Computed values

PBEsol ΔSCF on r²SCAN+rVV10 geometries run on hydroxylated α-Al2O3(0001), with 15.3 bridging OH per nm², F atom (bonded to Mo) of intact adsorbed MoF6, coverage 0.73 per nm² (remark: its lab check passed, but had no case like this; a bond of the surface opens; less sure, as electrons probably drifted into a level that the hole pulls down; a charge-transfer final state, so the main line may lie higher) finished: binding energy Eb of the fluorine 1s level with respect to the vacuum level of the surface without adsorbates (calibrated to one measured line) = 689.24 eV